Computed values

1. CoAgAl (I4mm), (100) surface, 7.3 Å film: PBE E_vac − EF 4.03 eV
2. MoP (P-6m2), (11-20) surface, 9.6 Å film: PBE E_vac − EF 4.53 eV
3. AlAs3Sc2 (Immm), (001) surface plane, 17.2 Å thick: PBE E_vac − EF 4.13 eV
4. Br3ClCuMg (Cm), nanosheet, 2 monolayers: LDA (remark: doubtful) E_vac − EF 6.71 eV
5. CdCuS2 (P3m1), (11-20) surface plane, 3.8 Å thick: PBE E_vac − EF 5.87 eV
6. Ru2CuAl6 (C2/m), (100) surface, 12.5 Å film: PBEsol E_vac − EF 3.97 eV
7. NiAl, (110) film, about 8 Å thick, with Si for the outermost Al: PBE E_vac − EF 4.80 eV
8. Al2Cu (P-3m1), (10-10) surface plane, 10.0 Å thick: PBE E_vac − EF 4.19 eV